Calculated properties

r2SCAN ΔSCF on r2SCAN+rVV10 geometries gives a surface Hf atom (bonded to 6 O, and to O and C of the adsorbate; 0.9 Å below the adsorbate-free surface's top heavy atom) beside intact adsorbed CO2 on pristine monoclinic HfO2(-111) (coverage 0.76 per nm²) (remark: its lab check passed, but had no case like this; its calibration, in a metal, may not carry over; less sure for a transition metal in a compound) a core-level Hf 4f7/2 binding energy (from the vacuum level of the adsorbate-free surface, calibrated to one measured line) of 21.87 eV.